CsCl-type RuAl(110) with 8.0 F atoms/nm², randomly deposited and annealed, mean of 2 samples, 101 Å² surface cell
functional: r2SCAN
average Al–F bond length between deposited atoms and the substrate: 1.75 Å
average Ru–F bond length between deposited atoms and the substrate: 2.29 Å

CH3F on the bare copper (111) surface, coverage 1.14 per nm², intact
functional: r2SCAN+rVV10
Bader charge on the adsorbate (net, positive for electron loss): -0.04 e
adsorption-induced work function change: -0.62 eV

cubic NiSi2 in Fm-3m, cubic, interstitial Ti
functional: r2SCAN
remark: not checked against measurements; the real crystal may never be dilute in its defects
defect formation energy relative to the lowest-energy Ti site at the Ni-rich limit where a native defect becomes spontaneous: 0.28 eV
defect formation energy relative to the lowest-energy Ti site at the Si-rich limit where a native defect becomes spontaneous: 0.08 eV
formation energy relative to the most stable Ti site, at the midpoint of the chemical potential range: 0.00 eV

gas-phase DEA channel BCl2(OH) + e⁻ → BCl(OH)⁻ (as loosely bound fragments) + Cl
functional: PBE0-D3(BJ)//ωB97X-D3(BJ)
remark: not checked against measurements
thermochemical reaction threshold ΔE(0 K): 3.32 eV

CH3C(CH2)OH* on Rh(111)
functional: rev-vdW-DF2
zero-point energy change on adsorption (ΔZPE): 0 eV
Bader charge on the adsorbate (net): -0.10 e
ΔΦ_ads at an area of 1.01 nm² per adsorbate: -0.73 eV
maximum harmonic vibrational wavenumber of the adsorbate: 3462 cm⁻¹

dissociation of adsorbed BBB into adsorbed B2 and an adsorbed B atom on Si-terminated MnP-type RhSi(011) (axes b < a < c)
functional: optB88-vdW//rev-vdW-DF2
remark: not checked against measurements
reaction energy with each species adsorbed separately: 0.71 eV

clean Si(001)-(2×1), reaction C2H2(g) → C2H2* (addition to dangling bonds; one C atom bonds to each site) at the two atoms of one dimer (bare Ge and bare Ge), 2.36 nm² cell
functional: transition-state theory on r2SCAN+rVV10
remark: this method missed its lab check on barriers
lg(r/s⁻¹) per free surface site, gas → TS, 1 Torr, 600 °C: 4.8
lg(r/s⁻¹) per free surface site, gas → TS, 1 Torr, 800 °C: 4.4
lg(r/s⁻¹) per free surface site, gas → TS, 1 Torr, 1000 °C: 4.2
log10 of the rate constant in s⁻¹ from the adsorbed state at 400 °C: 10.5
log10 of the rate constant in s⁻¹ from the adsorbed state at 600 °C: 10.8
log10 of the rate constant in s⁻¹ from the adsorbed state at 800 °C: 11.1

conversion of Ir(acac)3 adsorbed on Ir(211) to surface-bound Ir(CH3C(O)CC(CH3)O)(acac)2 plus one hydrogen adatom, acac: acetylacetonate
functional: harmonic transition-state theory on rev-vdW-DF2
remark: this method missed its lab check on barriers
log10(kf/s⁻¹) at 200 °C: 6.8
log10(kf/s⁻¹) at 300 °C: 7.7
log10(kf/s⁻¹) at 400 °C: 8.3
log10 of the reverse rate constant in s⁻¹ at 300 °C, per site at unit coverages: -7.6
base-10 logarithm of the reactive sticking coefficient at 300 °C: 0.0

amorphous Al2O3 on amorphous In3GaZn2O8, In atom (bonded to 5 O at 2.10 to 2.20 Å; 0.6 Å into the amorphous Al2O3 from the interface) in a stack
functional: HSE06
remark: one small model of the interface
indium partial atomic charge (IAO scheme, ground state): 1.31 e

gas-phase reaction Al(dmap)I2 → Al(CH3N(CH2)CH3)I2 + CH3CHO, dmap: 1-dimethylamino-2-propoxide
functional: transition-state theory on ωB97M(2)//PBE0-D3(BJ) with Lindemann falloff
remark: the same calculation in ωB97M-V missed its lab check on main-group rates; the saddle lies below the separated products
log₁₀ of the unimolecular rate constant k_uni (s⁻¹) at 300 °C in 100 Pa of N2: -10.2

w-AlN with 12.5% Zr and 4.17% compensating vacancies on the cation sublattice, stress-free, one quasi-random Al40Zr6N48 cell, uniform polarization reversal through the layered hexagonal structure
functional: r2SCAN+rVV10
remark: this method missed its lab check; real films switch at far lower fields
Ec,int from the path's maximum slope, forward direction: 20.7 MV/cm
intrinsic coercive field from the maximum slope of the switching path, backward: 20.4 MV/cm

diamond cubic Si in Fd-3m, cubic, substitutional Mn impurity, neutral, 3 unpaired electrons
functional: HSE06
remark: rough, as its electronic state depends on the k-points
dNN(Mn–Si): 2.45 Å
Mn–Si stretching force constant for the nearest Si atom: 7.0 eV/Å²
Mn–Si distance (2nd to 4th nearest Si atoms): 2.46 Å
radial force constant kr between Mn and each of the 2nd to 4th closest neighbouring Si atoms: 5.3 eV/Å²

AlFI2(a) → AlI2(a) + F(a) on RhAl(110)-Al/Rh
functional: r2SCAN+rVV10//rev-vdW-DF2
remark: the same calculation in rev-vdW-DF2 missed its lab check; a bond is so stretched that an adsorbate may be little more than its pieces; only an estimate, as no saddle converged
forward activation barrier from the adsorbed reactant: 1.49 eV

gas-phase reaction IrCl3 + H2 → IrHCl2 + HCl
functional: transition-state theory on ωB97M(2)//ωB97M-V
remark: not checked against measurements; oxidative addition wasn't searched
log10 k_eff (s⁻¹) per molecule at 100 Pa co-reactant pressure and 200 °C: 0.7
log10 k_eff (s⁻¹) per molecule at 100 Pa co-reactant pressure and 300 °C: 1.4
log10 k_eff (s⁻¹) per molecule at 100 Pa co-reactant pressure and 400 °C: 1.9

gas-phase reaction CoEt(CO)4 → Co(CO)4 + Et
functional: a collision-limit estimate on CCSD(T)//PBE0-D3(BJ)
remark: not checked against measurements; a large T1 diagnostic
upper-limit estimate of log10(k∞ / s⁻¹) at T = 200 °C: 0.4
upper-limit estimate of log10(k∞ / s⁻¹) at T = 300 °C: 3.9
upper-limit estimate of log10(k∞ / s⁻¹) at T = 400 °C: 6.3

gaseous InMe3, name: trimethylindium (TMIn)
functional: B2GP-PLYP-D3(BJ)//ωB97X-D3(BJ)
remark: not checked against measurements
IP_vert: 8.97 eV
adiabatic ionisation potential (AIP): 7.95 eV
adiabatic electron affinity (EA_a): 0.20 eV
anion vertical electron detachment energy (VEDE): 0.92 eV

the aqueous cleavage of the Ga-N bond of Ga(OH)2(H2O)-NHGa(OH)2(H2O) (a cluster model of GaN) by HF, 3 further explicit waters, etchant at 1 mol/L, a path on which the metal first binds the new group
functional: r2SCAN-D4/SMD//B3LYP-D4
remark: this method missed its lab check; includes the metal's uptake of water; the metal may hold too few waters; forms with a further bridge, which can be much lower, were left out
G_rel of the reactant complex (RC) at 25 °C, with the infinitely separated reactants set to zero: -18.4 kJ/mol
G(TS1) − G(separated reactants) for Ga–F bond formation with H transfer at 25 °C: 3.4 kJ/mol
free energy at 25 °C of the intermediate with the bond unbroken and a new non-aqua ligand on the metal centre, relative to the isolated reactants: -34.0 kJ/mol
ΔG_TS2 relative to the free reactants (Ga-N breaking, T = 25 °C): 17.4 kJ/mol
Gibbs free energy of the product complex relative to the separated reactants at 25 °C: -47.1 kJ/mol

Si (Fd-3m) with Al on 3.12% of the Si sites (1.5×10²¹ cm⁻³), periodic array of neutral dopants, at the undoped r2SCAN lattice, no spin-orbit coupling
functional: r2SCAN
remark: not checked against measurements
energy difference between the valence band edge and the Fermi level (Ev − EF): 0.353 eV
E_CBM − EF: 1.034 eV

aqueous cleavage of the Si-O bond of Si(OH)2-O in the ring Si(OH)2O(SiH2O)2 (a cluster model of strained SiO2) by acid hydrolysis with H3O⁺, 3 further explicit waters, etchant at 1 mol/L, associative path
functional: ωB97M-V/SMD//B3LYP-D4
remark: this method missed its lab check; the change with temperature is unreliable; probably too high, as the hydronium must stay beside the bond
Gibbs free energy barrier at 80 °C (largest rise from the reactants or any preceding minimum): 104.8 kJ/mol
log10 of the reaction rate per bond in 1/s from the Eyring equation at 80 °C with 1 M etchant: -2.6
Gibbs free energy barrier at 160 °C (largest rise from the reactants or any preceding minimum): 120.7 kJ/mol
log10 of the reaction rate per bond in 1/s from the Eyring equation at 160 °C with 1 M etchant: -1.6

hydrogenated amorphous silicon carbonitride (SiCN:H) with 39% H (modelled as Si36N22C28H54), reaction Si-H + H2S → Si-SH + H2 of one molecule with one Si-H bond, at one 1.49 Å bond picked as typical, with the attacked Si bonded to H at 1.49, N at 1.74, N at 1.75 and C at 1.88 Å, and the leaving H to 1 Si
functional: PBE0-D3(BJ) on r2SCAN+rVV10 geometries
remark: the glass is a bond-switching model
calculated E_LUMO − E_HOMO at Γ for the starting cell without the molecule: 5.67 eV
calculated cell bandgap at the Γ point with the molecule adjacent, prior to reaction: 5.67 eV
calculated band gap Eg at Γ for the transition structure: 4.76 eV
calculated Γ–Γ gap of the periodic cell in the product configuration: 5.54 eV

dissociation of an isolated AsHF2 molecule into AsHF and F⁻ upon capture of a free electron
functional: PBE0-D3(BJ)//ωB97X-D3(BJ)
remark: not checked against measurements
thermochemical reaction threshold ΔE(0 K): 1.27 eV

CH3NC adsorbate on Ru/Si-terminated RuSi(110) in the CsCl structure
functional: rev-vdW-DF2
nearest surface Ru distance from adsorbate C: 1.94 Å
d_max(C-N) within the adsorbate: 1.41 Å
C-H bond length of the adsorbed species: 1.10 Å

the gas-phase dissociation SiH2Br → SiHBr + H
functional: r2SCAN-D4//ωB97X-D3(BJ)
remark: not checked against measurements
BDE(0 K): 2.73 eV

bare non-crystalline InGaZnO4, C atom (bonded to 2 H, N and C) of intact adsorbed (3-dimethylaminopropyl)dimethylindium, coverage 0.86 per nm²
functional: r2SCAN ΔSCF on r2SCAN+rVV10 geometries
remark: not checked against measurements; one small patch, and a learned potential made the glass; partly dissociated, with a bond stretched by over 18%; at best metastable, as a reacted form is lower
core-level C 1s binding-energy shift (relative to C bonded to 2 H, N and C in gaseous InMe2(dmp)): 0.89 eV
initial-state part of the C 1s shift (relative to C bonded to 2 H, N and C in gaseous InMe2(dmp)): 1.76 eV
final-state (screening) part of the C 1s shift (relative to C bonded to 2 H, N and C in gaseous InMe2(dmp)): -0.87 eV